First-principles data

| Formula | Case | Method | Remark | ⁹¹Zr isotropic hyperfine coupling constant [MHz] |
|---|---|---|---|---|
| m-zirconium oxide | La replacing Zr (LaZr), charge +2, spin 3/2, about C1 symmetry, nucleus: Zr with 7 O at 2.01 to 2.35 Å, 7.51 Å from the atom with the most spin | r2SCAN on HSE06 geometries | a lower, rearranged state exists; the isotropic part is numerically unsure by about 3 MHz; the isotropic part lacks core polarization; in a test radical the isotropic part was over 25% off the all-electron value | 3.80 |